Calculated properties

When hexagonal TaMoSe2Te2 (P-6m2) (under uniaxial strain of +1.2% in the [1-100] direction) is calculated with optB88-vdW, the electronic DOS in a window of about ±0.2 eV centered on the Fermi energy is 0.582 states/eV per atom, the ΔE vs. the undeformed cell is 1.319 meV per atom and the σ_uniaxial (tensile > 0) is 1.376 GPa.
We ran r²SCAN+D3(BJ) on rhombohedral InSbSe3 (R3m) (ε_biax = +1.5% in the (0001) plane) and found that its lowest zone-center optical phonon frequency (negative if imaginary) is 44.17 cm^-1.